VTaNbC3 (I4mm, #107)
functional: r2SCAN meta-GGA
cell volume per atom: 10.6 Å^3/atom

BaMgGe (Pnma, #62)
functional: DFT (PBEsol)
elastic-constant Debye temperature TD: 246.2 K

Ti6NbMoC4 (R3m, #160), Nb(Ti)^× (site 2 of 2), supercell of 24 atoms
functional: r2SCAN meta-GGA
average DOS within approximately ±0.4 eV of the Fermi level: 0.681 states/eV per atom

ordered Zn0.25Hg0.75Te (Pmn21, #31)
functional: PET-MAD-S 1.6 (machine-learned potential)
elastic-constant Debye temperature TD: 151.8 K